Q: What does SCAN+rVV10 give for Sr2TiRuO6 in Fm-3m?
A: The net moment is 0.20 μB/atom.

Task: estimate the PET-OMat-S+D3(BJ) (machine-learned potential) result for Zn2PbMgSe2S2 in No. 8.
Answer: volume 22.7 Å³/atom

Q: What does r²SCAN+D3(BJ) give for Mg8SeTe7 in No. 42 (under biaxial strain of +1.5% in the (100) plane)?
A: The hole mass (harmonic mean over directions) is 0.715 m_e.

Q: What does r²SCAN+D3(BJ) give for SbAs3Se6 in P21/m (-1.6% uniaxial strain along [100])?
A: The hole mass (harmonic mean over directions) is 0.468 m_e, the energy relative to the unstrained cell is 0.619 meV/atom and the uniaxial stress, positive in tension is -0.472 GPa.

Task: estimate the MACE-MPA-0+D3(BJ) (machine-learned potential) result for PbZrMg2O6 in No. 146 (under biaxial strain of +3% in the (0001) plane).
Answer: volume 12.4 Å³/atom

Task: estimate the DFT-r2SCAN result for MoZr2Mg in No. 123 (uniaxial strain ∥ [001]: +2.25%).
Answer: density of states within about 0.2 eV of the Fermi level 0.927 states/eV per atom, mean Fermi velocity 3.139 10⁵ m/s, energy relative to the unstrained cell 1.490 meV/atom and uniaxial stress, positive in tension 1.000 GPa

Task: estimate the GLLB-SC result for t-ZrO2 (under +2.25% shear between [001] and [110]).
Answer: calculated band gap 7.21 eV
As measured, unstrained ZrO2 (tetragonal, P42/nmc) has a band gap of 5.8 eV.

Q: What does DFT-PBEsol give for tetragonal TiCaO3 (under +2.25% shear between [100] and [001])?
A: The calculated band gap is 2.36 eV.
Measurements on unstrained TiCaO3 (orthorhombic, Pnma) find a band gap of 3.6 eV.